First-principles data

We ran r²SCAN on HSE06 geometries on Si-site Co (Co_Si) in zinc-blende SiGe (an ordered alloy, charge 0, spin 1/2, about C3v symmetry, nucleus: Co with 4 Ge at 2.35 to 2.40 Å, part of the defect and with the most spin) (remark: transition-metal guests' couplings missed their lab check; may be spin-contaminated; the orbital term is left out, and may be large; in a test radical the isotropic part was over 25% off the all-electron value) and found that its isotropic ⁵⁹Co hyperfine coupling a is -45.6 MHz and its axial ⁵⁹Co hyperfine coupling b (A∥ = a + 2b) is 57.3 MHz.